Q: What does transition-state theory on ωB97M-V//r²SCAN+rVV10 with a CCSD(T) cluster correction give for the reaction GeCl2(g) + H* → GeHCl2* (insertion in a surface bond) at a surface Si atom on Si(110) surface with H termination (1.25 nm² cell) (remark: not checked against measurements)?
A: The log10[k(800 °C)/s⁻¹], starting from the adsorbed state is 6.1 and the log10[k(1000 °C)/s⁻¹], starting from the adsorbed state is 7.1.